First-principles data

Q: What does RPBE//r2SCAN+rVV10 give for the etch step (*Si)GeHF2 + HF(g) + H2O(g) → *SiH + GeHF3(g) + H2O(g) (HF breaking the last Ge-Si back bond, with H2O as the proton's relay) on Si(111), with one H on each top Si atom (1.15 nm² cell) (remark: r2SCAN+rVV10 missed its lab check on barriers)?
A: The activation energy from the adsorbed state is 2.05 eV, the TS energy relative to isolated reactants is 1.78 eV and the energy barrier for the back reaction from the adsorbed product complex is 1.91 eV.

Task: estimate the r2SCAN+rVV10 result for the reaction Mo(NtBu)2(NMe2)* + H2 → MoH(NtBu)(NHtBu)(NMe2)* on non-crystalline SiO2 with 4.1 OH groups per square nanometre and Mo(=NtBu)2(NMe2) grafted onto O by dimethylamine elimination between Mo(=NtBu)2(NMe2)2 and a surface O-H group (1.45 nm² cell) (remark: not checked against measurements; one patch of a glass that a learned potential made; the slab has a lower form).
Answer: activation barrier from the adsorbed state 1.43 eV, E_TS relative to the separated reactants 1.37 eV and E(adsorbed products) − E(separated reactants), with the surface annealed 0.27 eV